Task: estimate the r2SCAN+rVV10 result for monoclinic SnWS$_4$ in P2/m, #10.
Answer: density 5.625 g cm⁻³, mean NN distance 2.437 Å, lattice constant a 5.658 Å, cell parameter along the b axis 3.460 Å, unit-cell parameter c 6.501 Å and lattice angle β of the conventional cell 92.28 °

Task: estimate the PBE+D3(BJ) result for rhombohedral ordered GaTe$_{0.5}$Se$_{0.5}$ in R3m, #160.
Answer: density 5.296 g cm⁻³, mean NN distance 2.518 Å, lattice constant a 3.940 Å, unit-cell parameter c 24.21 Å and average distance from the Ga site to its 4 nearest neighbors 2.552 Å